Relaxed structures from a DFT study of these cases:
- Si(NCO)4 adsorbed on bare Cu(111)
- the reaction Si(NCO)4 → Si(NCO)3* + NCO* on bare Cu(111)

They can include metastable forms and reference structures, such as a clean host or a free molecule. Learned potentials proposed many of the starting structures, and made any amorphous part.

A slab (C4Cu64N4O4Si), relaxed in r2SCAN+rVV10 with the first 32 atoms held:
77
Lattice="10.07 0 0 -5.035 8.7209 0 0 0 27.5" pbc="T T F"
Cu 0 1.454 6
Cu 2.518 1.454 6
Cu 5.035 1.454 6
Cu 7.552 1.454 6
Cu -1.259 3.634 6
Cu 1.259 3.634 6
Cu 3.776 3.634 6
Cu 6.294 3.634 6
Cu -2.518 5.814 6
Cu 0 5.814 6
Cu 2.518 5.814 6
Cu 5.035 5.814 6
Cu -3.776 7.994 6
Cu -1.259 7.994 6
Cu 1.259 7.994 6
Cu 3.776 7.994 6
Cu 1.259 0.727 8.056
Cu 3.776 0.727 8.056
Cu 6.294 0.727 8.056
Cu 8.811 0.727 8.056
Cu 0 2.907 8.056
Cu 2.518 2.907 8.056
Cu 5.035 2.907 8.056
Cu 7.552 2.907 8.056
Cu -1.259 5.087 8.056
Cu 1.259 5.087 8.056
Cu 3.776 5.087 8.056
Cu 6.294 5.087 8.056
Cu -2.518 7.267 8.056
Cu 0 7.267 8.056
Cu 2.518 7.267 8.056
Cu 5.035 7.267 8.056
Cu 2.508 0.003 10.099
Cu 5.027 0.005 10.1
Cu 7.547 0.004 10.098
Cu 10.062 0.004 10.099
Cu 1.251 2.185 10.102
Cu 3.768 2.185 10.102
Cu 6.285 2.185 10.1
Cu 8.804 2.187 10.1
Cu -0.009 4.365 10.108
Cu 2.508 4.365 10.099
Cu 5.026 4.367 10.098
Cu 7.545 4.364 10.104
Cu -1.266 6.544 10.1
Cu 1.25 6.545 10.102
Cu 3.769 6.546 10.099
Cu 6.284 6.545 10.099
Cu -0.011 1.456 12.132
Cu 2.51 1.454 12.136
Cu 5.025 1.459 12.137
Cu 7.544 1.459 12.13
Cu -1.27 3.638 12.148
Cu 1.251 3.638 12.138
Cu 3.764 3.641 12.133
Cu 6.276 3.639 12.131
Cu -2.531 5.822 12.132
Cu -0.009 5.822 12.145
Cu 2.511 5.82 12.133
Cu 5.024 5.821 12.14
Cu -3.788 7.998 12.139
Cu -1.269 7.998 12.13
Cu 1.253 8.006 12.132
Cu 3.768 8 12.14
O 2.538 1.406 15.211
N -1.462 3.772 15.223
N 0.231 5.925 15.244
C 1.888 2.367 15.301
O 6.269 3.424 15.292
C 7.418 3.611 15.291
C 0.709 7.027 15.294
O 1.142 8.107 15.281
N 1.259 3.388 15.357
Si -0.017 4.372 15.85
N -0.121 4.422 17.534
C 0.325 4.271 18.64
O 0.706 4.143 19.731

A slab (C4Cu64N4O4Si), relaxed in r2SCAN+rVV10 with the first 32 atoms held:
77
Lattice="10.07 0 0 -5.035 8.7209 0 0 0 27.5" pbc="T T F"
Cu 0 1.454 6
Cu 2.518 1.454 6
Cu 5.035 1.454 6
Cu 7.552 1.454 6
Cu -1.259 3.634 6
Cu 1.259 3.634 6
Cu 3.776 3.634 6
Cu 6.294 3.634 6
Cu -2.518 5.814 6
Cu 0 5.814 6
Cu 2.518 5.814 6
Cu 5.035 5.814 6
Cu -3.776 7.994 6
Cu -1.259 7.994 6
Cu 1.259 7.994 6
Cu 3.776 7.994 6
Cu 1.259 0.727 8.056
Cu 3.776 0.727 8.056
Cu 6.294 0.727 8.056
Cu 8.811 0.727 8.056
Cu 0 2.907 8.056
Cu 2.518 2.907 8.056
Cu 5.035 2.907 8.056
Cu 7.552 2.907 8.056
Cu -1.259 5.087 8.056
Cu 1.259 5.087 8.056
Cu 3.776 5.087 8.056
Cu 6.294 5.087 8.056
Cu -2.518 7.267 8.056
Cu 0 7.267 8.056
Cu 2.518 7.267 8.056
Cu 5.035 7.267 8.056
Cu 2.509 0.005 10.098
Cu 5.027 0.006 10.1
Cu 7.544 0.006 10.098
Cu 10.063 0.004 10.098
Cu 1.25 2.185 10.101
Cu 3.77 2.184 10.099
Cu 6.286 2.185 10.101
Cu 8.802 2.184 10.1
Cu -0.007 4.366 10.105
Cu 2.509 4.366 10.106
Cu 5.029 4.364 10.099
Cu 7.544 4.364 10.098
Cu -1.265 6.545 10.103
Cu 1.251 6.544 10.107
Cu 3.768 6.544 10.101
Cu 6.288 6.547 10.097
Cu -0.013 1.455 12.132
Cu 2.51 1.46 12.131
Cu 5.026 1.46 12.141
Cu 7.541 1.459 12.141
Cu -1.273 3.637 12.133
Cu 1.249 3.637 12.141
Cu 3.772 3.636 12.134
Cu 6.285 3.638 12.141
Cu -2.526 5.817 12.131
Cu -0.01 5.82 12.148
Cu 2.511 5.82 12.147
Cu 5.033 5.818 12.126
Cu -3.786 7.999 12.137
Cu -1.271 8.005 12.132
Cu 1.25 8.006 12.133
Cu 3.764 8.001 12.128
N 2.729 5.72 15.183
N 0.003 6.037 15.208
O 0.137 1.368 15.269
C 0.595 2.438 15.289
N 1.108 3.525 15.256
C 3.88 6.053 15.283
O 4.994 6.389 15.313
C -0.762 6.962 15.299
O -1.528 7.837 15.321
Si 1.282 5.112 15.797
N 1.275 5.179 17.485
C 1.652 4.827 18.57
O 1.979 4.528 19.645

A slab (C4Cu64N4O4Si), relaxed in r2SCAN+rVV10 with the first 32 atoms held:
77
Lattice="10.07 0 0 -5.035 8.7209 0 0 0 27.5" pbc="T T F"
Cu 0 1.454 6
Cu 2.518 1.454 6
Cu 5.035 1.454 6
Cu 7.552 1.454 6
Cu -1.259 3.634 6
Cu 1.259 3.634 6
Cu 3.776 3.634 6
Cu 6.294 3.634 6
Cu -2.518 5.814 6
Cu 0 5.814 6
Cu 2.518 5.814 6
Cu 5.035 5.814 6
Cu -3.776 7.994 6
Cu -1.259 7.994 6
Cu 1.259 7.994 6
Cu 3.776 7.994 6
Cu 1.259 0.727 8.056
Cu 3.776 0.727 8.056
Cu 6.294 0.727 8.056
Cu 8.811 0.727 8.056
Cu 0 2.907 8.056
Cu 2.518 2.907 8.056
Cu 5.035 2.907 8.056
Cu 7.552 2.907 8.056
Cu -1.259 5.087 8.056
Cu 1.259 5.087 8.056
Cu 3.776 5.087 8.056
Cu 6.294 5.087 8.056
Cu -2.518 7.267 8.056
Cu 0 7.267 8.056
Cu 2.518 7.267 8.056
Cu 5.035 7.267 8.056
Cu -0.004 0.007 10.08
Cu 2.513 0.009 10.086
Cu 1.257 2.183 10.087
Cu 3.774 2.185 10.091
Cu 6.289 2.177 10.103
Cu 8.804 2.17 10.087
Cu -0.009 4.374 10.113
Cu 2.513 4.387 10.126
Cu 5.023 4.368 10.105
Cu 7.54 4.359 10.087
Cu -1.258 6.538 10.11
Cu 1.238 6.539 10.134
Cu 3.755 6.554 10.111
Cu 6.274 6.553 10.083
Cu 0.017 8.711 10.129
Cu 2.51 8.705 10.118
Cu 0.015 1.488 12.124
Cu 2.515 1.461 12.131
Cu 5.022 1.459 12.132
Cu 7.546 1.457 12.132
Cu -1.299 3.603 12.105
Cu 1.244 3.614 12.118
Cu 3.77 3.627 12.141
Cu 6.273 3.628 12.136
Cu -2.577 5.806 12.095
Cu 5.028 5.822 12.127
Cu -3.747 8.005 12.12
Cu -1.292 8.007 12.118
Cu -0.098 5.769 12.209
Cu 2.484 5.777 12.185
Cu 1.201 7.995 12.217
Cu 3.886 8.068 12.155
N 2.103 7.022 13.774
C 3.32 7.662 13.971
N -0.182 5.797 14.502
C -1.242 5.467 15.008
O 3.844 7.856 15.042
O 3.844 3.357 15.222
Si 1.339 6.32 15.151
C 3.023 4.155 15.441
O -2.281 5.142 15.403
N 2.164 4.95 15.722
N 1.016 7.369 16.429
C 1.536 8.229 17.101
O 6.997 0.341 17.785

A slab (C4Cu64N4O4Si), relaxed in r2SCAN+rVV10 with the first 32 atoms held:
77
Lattice="10.07 0 0 -5.035 8.7209 0 0 0 27.5" pbc="T T F"
Cu 0 1.454 6
Cu 2.518 1.454 6
Cu 5.035 1.454 6
Cu 7.552 1.454 6
Cu -1.259 3.634 6
Cu 1.259 3.634 6
Cu 3.776 3.634 6
Cu 6.294 3.634 6
Cu -2.518 5.814 6
Cu 0 5.814 6
Cu 2.518 5.814 6
Cu 5.035 5.814 6
Cu -3.776 7.994 6
Cu -1.259 7.994 6
Cu 1.259 7.994 6
Cu 3.776 7.994 6
Cu 1.259 0.727 8.056
Cu 3.776 0.727 8.056
Cu 6.294 0.727 8.056
Cu 8.811 0.727 8.056
Cu 0 2.907 8.056
Cu 2.518 2.907 8.056
Cu 5.035 2.907 8.056
Cu 7.552 2.907 8.056
Cu -1.259 5.087 8.056
Cu 1.259 5.087 8.056
Cu 3.776 5.087 8.056
Cu 6.294 5.087 8.056
Cu -2.518 7.267 8.056
Cu 0 7.267 8.056
Cu 2.518 7.267 8.056
Cu 5.035 7.267 8.056
Cu 2.51 0.006 10.098
Cu 5.027 0.004 10.098
Cu 7.544 0.006 10.098
Cu 10.062 0.006 10.1
Cu 1.251 2.185 10.1
Cu 3.767 2.185 10.1
Cu 6.285 2.186 10.101
Cu 8.804 2.185 10.098
Cu -0.007 4.365 10.101
Cu 2.509 4.365 10.099
Cu 5.028 4.366 10.105
Cu 7.544 4.366 10.105
Cu -1.267 6.545 10.102
Cu 1.252 6.546 10.098
Cu 3.77 6.547 10.102
Cu 6.286 6.545 10.105
Cu -0.009 1.461 12.139
Cu 2.506 1.459 12.141
Cu 5.021 1.455 12.131
Cu 7.544 1.461 12.129
Cu -1.266 3.638 12.135
Cu 1.25 3.638 12.14
Cu 3.762 3.638 12.135
Cu 6.283 3.638 12.144
Cu -2.527 5.819 12.144
Cu -0.005 5.819 12.132
Cu 2.507 5.818 12.132
Cu 5.022 5.82 12.145
Cu -3.786 8.004 12.133
Cu -1.271 8 12.131
Cu 1.248 8 12.133
Cu 3.763 8.005 12.134
N -2.28 5.659 15.239
O 0.073 5.889 15.249
O 5.223 1.306 15.276
C 5.635 2.395 15.295
N 6.091 3.506 15.258
C -1.083 5.757 15.274
N 5.076 6.051 15.252
C 4.4 7.045 15.29
O 3.713 7.984 15.274
Si 6.324 5.074 15.827
N 6.373 5.092 17.514
C 5.895 4.957 18.608
O 5.484 4.84 19.69

A slab (C4Cu64N4O4Si), relaxed in r2SCAN+rVV10 with the first 32 atoms held:
77
Lattice="10.07 0 0 -5.035 8.7209 0 0 0 27.5" pbc="T T F"
Cu 0 1.454 6
Cu 2.518 1.454 6
Cu 5.035 1.454 6
Cu 7.552 1.454 6
Cu -1.259 3.634 6
Cu 1.259 3.634 6
Cu 3.776 3.634 6
Cu 6.294 3.634 6
Cu -2.518 5.814 6
Cu 0 5.814 6
Cu 2.518 5.814 6
Cu 5.035 5.814 6
Cu -3.776 7.994 6
Cu -1.259 7.994 6
Cu 1.259 7.994 6
Cu 3.776 7.994 6
Cu 1.259 0.727 8.056
Cu 3.776 0.727 8.056
Cu 6.294 0.727 8.056
Cu 8.811 0.727 8.056
Cu 0 2.907 8.056
Cu 2.518 2.907 8.056
Cu 5.035 2.907 8.056
Cu 7.552 2.907 8.056
Cu -1.259 5.087 8.056
Cu 1.259 5.087 8.056
Cu 3.776 5.087 8.056
Cu 6.294 5.087 8.056
Cu -2.518 7.267 8.056
Cu 0 7.267 8.056
Cu 2.518 7.267 8.056
Cu 5.035 7.267 8.056
Cu 2.51 0.003 10.101
Cu 5.026 0.004 10.104
Cu 7.544 0.006 10.102
Cu 10.061 0.005 10.098
Cu 1.25 2.184 10.098
Cu 3.768 2.186 10.098
Cu 6.286 2.186 10.101
Cu 8.804 2.185 10.099
Cu -0.007 4.366 10.102
Cu 2.51 4.364 10.1
Cu 5.027 4.365 10.1
Cu 7.543 4.364 10.099
Cu -1.266 6.545 10.106
Cu 1.25 6.546 10.104
Cu 3.77 6.545 10.098
Cu 6.285 6.545 10.1
Cu -0.01 1.459 12.135
Cu 2.51 1.459 12.129
Cu 5.024 1.463 12.134
Cu 7.544 1.464 12.136
Cu -1.27 3.642 12.131
Cu 1.253 3.634 12.132
Cu 3.769 3.639 12.14
Cu 6.283 3.642 12.14
Cu -2.531 5.817 12.135
Cu -0.008 5.818 12.144
Cu 2.512 5.819 12.133
Cu 5.024 5.819 12.141
Cu -3.792 7.999 12.13
Cu -1.27 8 12.145
Cu 1.25 8.001 12.142
Cu 3.765 7.998 12.132
O 7.634 1.442 15.23
O 1.233 3.554 15.24
N -1.465 7.851 15.232
C 6.955 0.499 15.303
C 0.746 4.611 15.276
N 0.205 5.684 15.258
C -2.639 8.101 15.287
N 1.256 8.22 15.329
O -3.773 8.365 15.279
Si -0.016 7.249 15.848
N -0.045 7.248 17.535
C -0.425 6.844 18.601
O -0.757 6.493 19.659
